{"compound": "Na2AgAsS4", "space_group": "I-4", "method": "DFT-r2SCAN", "calculated lowest direct band-gap energy E_dir [eV]": 1.493}
{"compound": "BaTeSe2", "space_group": "C2/c", "method": "DFT-HSE06", "calculated lowest direct band-gap energy E_dir [eV]": 1.118, "hole effective mass (harmonic mean over directions) [mₑ]": 0.545}